Calculated properties

crystal & symmetry & case & theory & remark & activation energy of diffusion at a fixed vacancy concentration [eV] \\
\hline
RuAl & Pm$\bar{3}$m & Pd diffusing by the vacancy mechanism, replacing ruthenium, with a ruthenium-site vacancy as its partner & PBEsol on r2SCAN geometries & the same calculation in r2SCAN missed its lab check & 2.33 \\